{"formula": "In3Ir2Co", "sg": "P-3m1", "xc": "hybrid DFT (HSE06)", "computed E_g [eV]": 0.00}
{"formula": "TaZrSrBaO6", "sg": "P4/nmm", "xc": "hybrid DFT (HSE06)", "computed E_g [eV]": 0.00}
{"formula": "CaCuOSe", "sg": "P4/nmm", "xc": "DFT-PBEsol", "computed E_g [eV]": 0.00}
{"formula": "CoSc2As", "sg": "Amm2", "case": "under biaxial strain of -2.4% in the (010) plane", "xc": "hybrid DFT (HSE06)", "computed E_g [eV]": 0.00}
{"formula": "HfMg2GeO6", "sg": "R3", "case": "+1.2% [0001] uniaxial strain", "xc": "MN12-SX", "computed E_g [eV]": 5.80}
{"formula": "Pt2MnSe6", "sg": "C2/m", "case": "opposite spins on successive (110) layers", "xc": "hybrid DFT (HSE06)", "computed E_g [eV]": 0.00}
{"formula": "InAlZr4", "sg": "Cm", "xc": "hybrid DFT (HSE06)", "computed E_g [eV]": 0.00}
{"formula": "InAl3Ga4As6Sb2", "sg": "Cm", "case": "+1.2% [100] uniaxial strain", "xc": "hybrid DFT (HSE06)", "computed E_g [eV]": 0.98}